compound & case & theory & remark & average reaction energy per adsorbate (uncoated surface and gas as reference, negative = favourable) [eV] & reaction energy per unit area relative to the uncoated surface and gas-phase molecules (negative = favorable) [eV/nm²] \\
\hline
adsorbate-free Cu(111) surface & ordered monolayer of the thiol C4H10S (R-SH → RS* + ½ H2, R = butyl), grafting density 3.64 molecules/nm², 1 per simulation cell & rev-vdW-DF2 & not checked against measurements; without the metal adatoms that real thiolates bind & -1.39 & -5.1 \\